First-principles data

MnNiAs [P-62m] by r2SCAN meta-GGA -> lowest antisite pair formation energy 0.87 eV
(1 1 6) SrCu2As2 surface [I4/mmm] by r2SCAN+rVV10 -> work function Φ 3.87 eV
alpha-BiNbO4 by r2SCAN meta-GGA -> depth of the electron polaron state below the conduction band minimum 0.90 eV, self-trapping energy EST for electrons 0.25 eV, energy gain from electron self-localization on a metal or metalloid atom 0.25 eV
TiVO3 [R3c], neutral missing O atom (Va_O) by r2SCAN meta-GGA -> net magnetic moment of the vacancy supercell relative to the pristine supercell 0.00 Bohr magnetons
Mg3Bi2 [Ia-3] by r2SCAN meta-GGA -> volume 31.4 Å3/atom
ScNbGe [P4/nmm] by r2SCAN, for its lowest face -> surface energy γ 1.13 J/m², work function Φ 2.56 eV
Ca2Mn3O8 [R-3m] by r2SCAN meta-GGA -> G 68 GPa, elastic modulus 175 GPa
Co2As2O5 [P-1] by r2SCAN+U -> formation energy per atom -1.35 eV atom⁻¹
(10-11) Ta2Mo5 surface [R-3m] by r2SCAN meta-GGA -> surface formation energy 3.39 J/m²
(3 3 1) MgRu2Sb surface [Fm-3m] by r2SCAN+rVV10 -> surface formation energy 2.20 J/m²
BaGe2P2 [P42mc] by a search for surface states (r2SCAN+rVV10) (remark: may differ on a face or cut of like energy) -> surface band gap (semilocal DFT) 0.57 eV
CdGaSbTe [R3m] by r2SCAN meta-GGA -> formation energy per atom -0.36 eV atom⁻¹
Au12ZnIn3 [Pmm2] by r2SCAN meta-GGA -> formation energy per atom -0.13 eV atom⁻¹
Cd2ZnTe3 [Cc], As replacing Te (As_Te) by a hydrogen-like model (on r2SCAN+rVV10's band mass) (remark: a hydrogen-like estimate) -> acceptor ionization energy 0.05 eV, deepest defect energy level (above the VBM or below the CBM, whichever is closer) 0.05 eV
Sr7MnAl16Si16O64 [P-3] by r2SCAN meta-GGA (remark: the magnetic order is undecided) -> total magnetic moment per atom 0.05 μB/atom
TiNbRe2 [Fm-3m] by r2SCAN meta-GGA -> bulk elastic modulus 262 GPa